First-principles data

| crystal | symmetry | system | functional | valence band maximum below the vacuum level [eV] |
|---|---|---|---|---|
| orthorhombic calcium hafnate(001) slab | - | terminated by 2 O, with O beneath, from the bulk band edges | HSE06 hybrid DFT | 7.07 |
| InAl4S7 | Pmn21 | (100) surface, ending in InS over AlS2, from the bulk band edges | HSE06 hybrid DFT | 6.43 |
| Cs3Au2Br11(010) slab | #14 | Br-terminated, with half a plane of Br, Br, Cs, Br, Br, Au, half a plane of Br and Cs beneath, from the bulk band edges | r2SCAN+rVV10 | 7.60 |
| Ca3Ga2Si3O12(110) slab | #230 | terminated by half a plane of O, with 2 O beneath, from the bulk band edges | r2SCAN meta-GGA | 7.37 |
| C6H6CuN8O4(001) slab | #14 | terminated by N (out of ON2), with N, CH, ON (out of ON2) and N beneath, from the bulk band edges | r2SCAN+rVV10 | 7.10 |
| Ca3Ga2O6(101) slab | #139 | GaO-terminated, with O beneath, from the bulk band edges | r2SCAN meta-GGA | 5.10 |
| VO(AsO4) (vanadyl arsenate) | #62 | (101) face, O-terminated, with V beneath, from the bulk band edges | HSE06 hybrid DFT | 9.38 |
| orthorhombic perovskite calcium titanium oxide(010) slab | - | CaO-terminated, with O beneath, from the bulk band edges | r2SCAN meta-GGA | 4.43 |